Within DFT-PBEsol, a Si_Ge center in La10Ge3As3 in P-62m (1 out of 6) is found to have a DOS near E_F (about ±0.4 eV) of 1.026 states/eV per atom.
Within optB88-vdW, a Cd_Zn center (site 1 of 3) in Sc2Zn3O6 in R3m (1 out of 9) is found to have a computed largest gap near E_F of 2.033 eV and a computed gap between the highest occupied and lowest unoccupied levels of 2.033 eV.